With r²SCAN, we obtain for MoEu2Ba3O9 (C2/m) a μ_0M of 0.58 T.
With r²SCAN, we obtain for Al3Ag6Sr2 (R-3c) a Sr 4d contribution to N(E_F) in states per eV per Sr atom of 0.46, an Ag 4d contribution to N(E_F) in states per eV per Ag atom of 0.035 and an Al 3p contribution to N(E_F) in states per eV per Al atom of 0.46.